DFT results

Formula & Case & Method & Remark & Charge transition level above the a-HfO$_2$ VBM for +2 → +1, at the fixed geometry of the initial charge state [eV] & Lattice relaxation energy following the vertical +2 → +1 transition [eV] & Charge transition level above the a-HfO$_2$ VBM for +1 → +2, at the fixed geometry of the initial charge state [eV] & Lattice relaxation energy following the vertical +1 → +2 transition [eV] & Configuration-coordinate difference ΔQ between the +2 and +1 charge states [amu^½ Å] \\
\hline
W_Hf point defect close to the interface of amorphous HfO$_2$ on amorphous SiO$_2$ & a-HfO$_2$ side, 0.3 Å from interface 2, site with 7 O nearest neighbors & HSE06 hybrid DFT & one site in one model; not converged with the cell's size; this method missed its lab check; includes rebonding & 4.51 & 1.95 & 1.05 & 1.52 & 20.5 \\